DFT results

the reaction H2O* + I* → HI* + OH* on Ni(111) | harmonic transition-state theory on rev-vdW-DF2 (remark: this method missed its lab check on barriers) | log10 of the forward rate constant in s⁻¹ (200 °C, per site at unit coverages) -6.1 | log10 of the forward rate constant in s⁻¹ (300 °C, per site at unit coverages) -3.0 | log10 of the forward rate constant in s⁻¹ (400 °C, per site at unit coverages) -0.8 | log10 of the backward rate constant in s⁻¹ (300 °C, per site at unit coverages) 10.2